Computed values

clean Si(001)-2×1, band of the symmetric C-H stretch of CH3 bonded to Si (one mode per cell) at the reacting site after the step SiH3CH3(g) → SiH2CH3* + H* (at the two atoms of one dimer (bare Si and bare Si)), 2.4 nm² cell | rev-vdW-DF2 (remark: not checked against measurements; the product may have lower forms) | infrared band strength per cell for out-of-plane polarisation 0.1 km/mol